PBEsol on HSE06 geometries predicts that Au_Si in β-SiC (3C polytype, charge -2, spin 1/2, about Cs symmetry, nucleus: Au with 4 C at 2.14 to 2.15 Å, part of the defect, 2.14 Å from the atom with the most spin) has a Voronoi spin population of the atom of 0.193 electrons. HSE06 gives the (Ca_Hf–Cu_i) defect complex in baddeleyite-type HfO2 (charge +2, spin 1/2, about C1 symmetry, nucleus: Hf with 7 O at 2.05 to 2.21 Å, 3.54 Å from the atom with the most spin, mean of 2 alike) a Voronoi spin population of the atom of -0.004 electrons and a d-projected spin magnetization within the atom's PAW sphere of -0.004 electrons.